DFT results

Task: estimate the r²SCAN+rVV10 result for tetragonal (P42/nmc) HfO2 with Ba on 3.12% of the cation sites and compensating vacancies on 1.56% of the O sites (clamped to the polar phase's (001) plane at +1% biaxial strain, in its own lowest orientation, one quasi-random Hf31BaO63 cell) (remark: the tetragonal cell is distorted, and is tetragonal only on average).
Answer: effective number of nearest neighbors of Ba 8.1, mean Ba bond length 2.647 Å, effective number of nearest neighbors of Hf 6.5, mean Hf bond length 2.134 Å, effective number of nearest neighbors of O 3.2 and mean O bond length 2.138 Å